First-principles data

According to PBEsol on rescaled r²SCAN geometries, a free-standing [110] nanowire (d = 1.36 nm) of cubic ScAl in Pm-3m (wire stoichiometry Al<sub>18</sub>Sc<sub>18</sub>, 36 atoms in the 1D unit cell) (remark: functionals differ widely on its moments) has a density of states at the Fermi level of 0.598 states/(eV atom).
According to harmonic transition-state theory on RPBE//rev-vdW-DF2, the reaction Hf(HN(CH3)2)(N(CH3)2)2Cp(NH)* → Hf(N(CH3)2)2Cp(NH)* + HN(CH3)2* on Hf/N-terminated HfN(100) (remark: the barrier may be far too high, as the path may not begin at the reactant's lowest pose; no saddle, as the path falls straight to the products) has a log10 of the forward rate constant in s⁻¹ (200 °C) of 2.4, a log10 of the forward rate constant in s⁻¹ (300 °C) of 4.1, a log10 of the forward rate constant in s⁻¹ (400 °C) of 5.3 and a log10 of the backward rate constant in s⁻¹ (300 °C, per site at unit coverages) of -1.9.
At the HSE06-D3(BJ)//r²SCAN+rVV10 with a ωB97M-V cluster correction level, the etch step (*N)Si(OH)3 + H2O(g) + H2O(g) → *NH + H2O(g) + Si(OH)4(g) (H2O breaking the last Si-N back bond, with a second H2O as the proton's relay; once the site has reacted with 2 H2O; the site also has a dative bond to *NH2) on β-Si<sub>3</sub>N<sub>4</sub>(10-10) with NH<sub>2</sub> and NH coverages of 4.5 and 4.5 nm⁻² (cell area 1.32 nm²) (remark: r2SCAN+rVV10 missed its lab check on barriers; a barrierless path may exist; a higher saddle may lie on the way; a lower path may exist) shows an activation barrier (from the adsorbed state) of 1.39 eV, a transition-state energy (relative to the separated reactants) of 0.09 eV, a reverse barrier (from an intermediate) of 2.03 eV and an overall barrier (largest rise from any state to a later one, desorption included) of 1.80 eV.
At the r²SCAN+rVV10 level, a RhAl(001)/PbZr<sub>0.5</sub>Ti<sub>0.5</sub>O<sub>3</sub>(001)/RhAl(001) capacitor (P4mm film, Rh-terminated electrodes) under short-circuit boundary conditions (17 cation planes thick, ending in (Zr,Ti)O2, ordered alloy, CsCl-type RhAl strained to fit the film, abrupt single-domain model, planes counted from the interface that the polarization points away from) (remark: not checked against measurements; the electrode is strained by up to 5.2%) shows a density of states at the Fermi level in cation plane 1 of 0.039 per eV per cation, a density of states at the Fermi level in cation plane 2 of 0.0031 per eV per cation, a density of states at the Fermi level in cation plane 3 of 0.0014 per eV per cation, a density of states at the Fermi level in cation plane 4 of 8.8e-05 per eV per cation, a density of states at the Fermi level in cation plane 5 of 3.9e-05 per eV per cation and a density of states at the Fermi level in cation plane 6 of 3e-06 per eV per cation.
At the r²SCAN+rVV10 level, GaAs (110) surface, bare before adsorption, with 11.8 × 10¹⁴ Br atoms/cm² adsorbed (1.35 nm² supercell) (remark: a rebuilt layer, which a real surface needn't reach; this method missed its lab check on level shifts) shows a highest occupied level of the slab's upper half (relative to vacuum) of -6.38 eV and a lowest unoccupied level of the slab's upper half (relative to vacuum) of -4.45 eV.
At the r2SCAN level, vanadium diffusion by exchange with a vacancy in hexagonal NbSi<sub>2</sub> in P6<sub>2</sub>22 (replacing niobium, with a niobium-site vacancy as its partner) shows a Bader charge of V (in the lowest state) of 0.91 e, a magnetic moment of V (in the lowest state) of 0 μB, a relaxation volume (in the lowest state) of -10.5 Å³, a shortest V-Si distance (in the lowest state) of 2.52 Å and a shortest V-Nb distance (in the lowest state) of 3.23 Å.
According to r2SCAN, the 14 O atoms (those within 4 Å of the defect) at an O vacancy (charge 0; the missing O was bonded to 1 In and 2 Ga; nearest metals Ga at 1.5 Å, In at 2.1 Å, Ga at 2.1 Å, In at 3.0 Å and In at 3.5 Å) in amorphous In-Ga oxide (In:Ga = 2:1) (remark: not checked against measurements; a learned potential made the glass) has a mean initial-state O 1s binding-energy shift (relative to the same atoms without the defect) of 0.07 eV.
According to harmonic transition-state theory on RPBE//rev-vdW-DF2, the reaction cyclo[CH(SiCl<sub>2</sub>)CHCHCHCH]* → cyclo[CH(SiCl)CHCHCHCH]* + Cl* on Si-terminated Mo<sub>5</sub>Si<sub>3</sub>(110) (remark: the barrier may be too low, as DFT didn't follow the whole path) has a log10 of the forward rate constant in s⁻¹ (200 °C) of 9.1, a log10 of the forward rate constant in s⁻¹ (300 °C) of 9.8, a log10 of the forward rate constant in s⁻¹ (400 °C) of 10.2 and a log10 of the backward rate constant in s⁻¹ (300 °C, per site at unit coverages) of 5.7.
According to HISS, Zn on Ti's site in anatase TiO2 in I41/amd (net spin 2 μB at charge +2 and 1 μB at charge +1) (remark: the same atoms are lower as another defect; such values missed their lab check) has an effective phonon energy (charge +2, along the +2/+1 configuration coordinate) of 43 meV, a relaxation energy (charge +1, from the geometry of charge +2) of 1.65 eV, a Huang Rhys factor (charge +1, from the geometry of charge +2) of 32, an effective phonon energy (charge +1, along the +2/+1 configuration coordinate) of 48 meV and an emission width at 0 K (electron capture at charge +2) of 0.68 eV.
According to HSE06, a Ti–Ge defect pair (Ti<sub>Zr</sub>–Ge<sub>Zr</sub>) in baddeleyite (ZrO<sub>2</sub>) (spin-1/2 center with charge +1 and roughly C1 symmetry) (remark: a lower, rearranged state exists) has a net spin on all the Ge atoms of -0.01 electrons, a net spin on all the O atoms of 1.05 electrons, a net spin on all the Ti atoms of -0.03 electrons and a net spin on all the Zr atoms of -0.01 electrons.
At the HISS level, an O vacancy with added 2 F near the interface of SiO2 on Si0.75Ge0.25(001) strained to Si (0.4 Å into the a-SiO<sub>2</sub> from interface 1) (remark: one site in one model; not checked against measurements) shows a binding energy (positive if bound) relative to 2 free F atoms (charge +2 before and after) of 11.46 eV, a binding energy (positive if bound) relative to 2 free F atoms (charge 0 before and after) of 10.17 eV, a binding energy (positive if bound) relative to 2 free F atoms (Fermi level at the VBM of Si0.75Ge0.25) of 10.17 eV, a binding energy (positive if bound) relative to 2 free F atoms (Fermi level at mid-gap of Si0.75Ge0.25) of 10.17 eV and a binding energy (positive if bound) relative to 2 free F atoms (Fermi level at the CBM of Si0.75Ge0.25) of 10.17 eV.
According to DD-PBE0 on HSE06 geometries, Si on Y's site in cubic Y2O3 in Ia-3 (charge +2, spin 1/2, on the Y site with 6 O at a mean 2.28 Å, about C1 symmetry, nucleus: Y with 6 O at 2.21 to 2.53 Å, 2.34 Å from the atom with the most spin) (remark: the isotropic part lacks core polarization) has an isotropic ⁸⁹Y hyperfine coupling a of 5.48 MHz and an axial ⁸⁹Y hyperfine coupling b (A∥ = a + 2b) of 0.15 MHz.